Computed values

GeSSe, two-dimensional crystal by RPBE (remark: doubtful) => electron affinity χ 5.68 eV
InGaP2 (space group P3m1), neutral In vacancy, 36-atom cell by r²SCAN => calculated widest DOS gap near the Fermi level EF 0.939 eV, calculated HOMO-LUMO gap 0.000 eV [lab value: undoped Ga0.5In0.5P (alloy, F-43m): band gap = 1.9 eV (298 K, direct, random alloy (disordered Ga/In))]
Sn₂Si₃Ge₅C₁₀ (space group C2, No. 5) by HSE06 (remark: doubtful: it includes the strain energy of another functional's geometry) => E_mix (ref. SnSi₄C₅ and SnGe₄C₅, both I-4m2) 10.29 meV/atom
Ga₂NP (space group Pmn2₁, No. 31), (100) face, 7.0 Å thick layer by LDA => electron affinity χ 3.98 eV